Within PET-OMat-S (machine-learned potential), orthorhombic ZrSiC₂ (Pmc2₁, no. 26) is found to have a V/N of 13 Å3/atom.
Within DFT-PBE, a Ta atom occupying a Ti lattice site in tetragonal Ti₄AlSi₃ (I4/mmm, no. 139) (25% Ta) is found to have a near-Fermi-level density of states (DOS, window half-width ≈ 0.4 eV) of 0.578 states/eV per atom.
The (11-20) surface of Sn2CGe (R3m) (7.8 Å film) was studied in DFT-PBEsol, where its CBM depth below vacuum equals 4.1 eV.
Within MACE-MPA-0 (machine-learned potential), SrCa3Hf2Sn2O12 (P-4) is found to have a ΔHf of -2.9 eV per atom.
Within DFT-PBE, a (0 1 0)-oriented orthorhombic La₂OS₂ surface (Pnma, no. 62) (8.2 Å film) is found to have a surface energy of 0.8 J/m^2.
A neutral Nb vacancy defect in rhombohedral HfNbCN (R3m, no. 160) (28-atom cell, from the pure elements) was studied in DFT (LDA) (remark: doubtful: it includes the strain energy of another functional's geometry), where its E_f equals 4.1 eV.
rhombohedral TaCu (R3̄m, no. 166) was studied in DFT-PBEsol, where its cell parameter a equals 2.755 Å, its length of lattice vector c equals 13.66 Å, its calculated density equals 13.56 g/cm^3, its mean nearest-neighbour distance equals 2.755 Å and its minimum interatomic distance equals 2.755 Å.
The (100) surface of CoNiAl2 (I4/mmm) (8.1 Å film) was studied in DFT-PBE, where its near-Fermi-level density of states (DOS, window half-width ≈ 0.2 eV) equals 0.595 states/eV per atom, its near-EF spin polarization equals 3.42 % and its maximum local spin moment equals 0.219 μ_B.
A Sn atom occupying an Al lattice site in rhombohedral Sc₂InAlO₆ (R3, no. 146) (1 in 4) was studied in DFT-PBEsol (remark: doubtful: it includes the strain energy of another functional's geometry), where its substitution energy E_sub equals 5.2 eV.
triclinic Te₁₁Se (P1, no. 1) was studied in DFT-PBEsol, where its cell parameter a equals 5.905 Å, its lattice parameter b equals 8.583 Å and its length of lattice vector c equals 8.583 Å.
monoclinic Na₂Ag₃Cl₅ (C2/m, no. 12) was studied in DFT-PBEsol, where its B0 equals 41 GPa.
monoclinic Bi₄Sb₄S₆Te₅Se (Pm, no. 6) was studied in PBE+D3, where its alloy formation enthalpy from the Cm parent compounds Bi₂Sb₂S₃Se₃ and Bi₂Sb₂S₃Te₃ equals 6.171 meV/atom.
Within DFT-PBE, monoclinic PdAu₂AgCu₂Sn₂ (Pm, no. 6) is found to have a ΔHf of -0.1 eV per atom.
Within DFT-PBE, BaSrHfTiO6 (I-4) (remark: doubtful) is found to have a reciprocal of the direction-averaged inverse hole effective mass of 1.375 mₑ.
a (1 1 0)-oriented zinc-blende aluminum arsenide surface (14.1 Å film) was studied in RPBE (remark: doubtful: it includes the strain energy of another functional's geometry), where its surface energy equals 0.6 J/m^2.
Within DFT-PBEsol, tetragonal Ni₃Cu₃Al₂ (P4̄m2, no. 115) is found to have a cell parameter a of 3.645 Å and a length of lattice vector c of 6.849 Å.